HSE06 gives a Ga dangling bond (backed by two As and one O) with added O near the interface of Al2O3 on cation-terminated In0.5Ga0.5As(001) (0.4 Å into the In0.5Ga0.5As from interface 1, the upper cation-terminated (001) face of In0.5Ga0.5As against Al2O3) (remark: one site in one model; a lower structure may be missing; the passivant also bonds to other atoms; includes a wider rearrangement of the stack; this method missed its lab check) an E_t − E_v (+1/-1), In0.5Ga0.5As of 0.44 eV.